First-principles data

Q: What does DFT-r2SCAN give for the (100) facet of Sc5IrIn4 intermetallic [#123] (top layer 2 Sc (out of 5 Sc), then 4 In (out of IrIn4) and 5 Sc and, on the other side, top layer Ir (out of IrIn4), then 3 Sc (out of 5 Sc) and IrIn4)?
A: The average surface energy of the two slab faces is 1.48 J/m2 and the azimuthally averaged mean surface stress (tensile > 0) is 0.6 N/m.